| Formula | System | Functional | Bond length of the newly formed Zr–F bond in the product state [Å] |
|---|---|---|---|
| hydroxylated monoclinic ZrO2(-111), with 4.5 bridging OH per nm² | etch step *Zr + *OH + HF(g) + H2O(g) → *Zr-F + H2O(g) + H2O(g) (HF turning OH into H2O, with H2O as the proton's relay), 1.33 nm² cell | r2SCAN+rVV10 | 1.98 |